{"formula": "the gas-phase reaction SiMe3(NMe2) + HF → SiMe3F + HNMe2", "xc": "transition-state theory on CCSD(T)//PBE0-D3(BJ)", "remark": "not checked against measurements; the barrier from the reactants' complex may be much higher", "log10 of the pseudo-first-order rate constant in s⁻¹ at 100 Pa of co-reactant and 200 °C": -0.2, "log10 of the pseudo-first-order rate constant in s⁻¹ at 100 Pa of co-reactant and 300 °C": 0.1, "log10 of the pseudo-first-order rate constant in s⁻¹ at 100 Pa of co-reactant and 400 °C": 0.3}